Calculated properties

According to RPBE, perfect face-centred cubic Cu (ideal tension perpendicular to (553), 0 K, in-plane lattice held, zero shear strain, minimum-size cell with no slip freedom) (remark: not checked against measurements) has an ideal tensile strength (the highest normal stress) of 18.0 GPa. According to DFT-PBEsol, the (11-21)[1-100] symmetric tilt grain boundary in hcp Ti (pulled along its normal at 0 K with the lateral lattice held, 36-site bicrystal 5.1 Å across at its narrowest with boundaries 13 Å apart, 520 eV cutoff) (remark: not checked against measurements; a lower structure of the boundary may exist; the cell's two boundaries interact; a rearranged structure's, as it gave way in part first, so it may depend much on the loading steps; usually a few % past an instability) has an ideal tensile strength (the highest normal stress) of 18.9 GPa. At the DFT-PBEsol level, an ordered alloy with Se on 1 of 16 Mo sites in Mo (Im-3m) (neutral Mo15Se cell of symmetry Pm-3m, in tension along [100], other stresses relaxed) (remark: not checked against measurements; earlier instabilities weren't tested) shows an ideal tensile strength (first peak of the true stress) of 24.3 GPa, an engineering tensile strain at the peak stress of 12.5 % and a change in the ideal tensile strength from the pure host's of -19.2 %. According to RPBE, Co (P6₃/mmc, No. 194) (stretched along [21̄1̄3], otherwise unconstrained) (remark: the same calculation in PBEsol missed its lab check; in PBEsol an instability sets in before the peak) has an ideal tensile strength (first peak of the true stress) of 15.5 GPa. At the RPBE level, an ordered alloy with tin at a site fraction x = 1/8 on the indium sublattice of InP (F4̄3m, No. 216) (neutral In₇SnP₈ supercell, space group F4̄3m, uniaxial tension along [111], all other stress components relaxed) (remark: not checked against measurements; earlier instabilities weren't tested) shows an ideal tensile strength (first peak of the true stress) of 8.41 GPa, an engineering tensile strain at the peak stress of 16 % and a change in the ideal tensile strength from the pure host's of -9.5 %.